Simulation summary

PtRh2S4 [I41/amd], Bi substituting for S, 1 in 16 by BEEF-vdW (remark: doubtful: it includes the strain energy of another functional's geometry) => substitution energy E_sub 1.10 eV
monoclinic CuNb2Se6 [C2/m], sheet, 1L by HSE06+D3(BJ) => calculated band gap 0.00 eV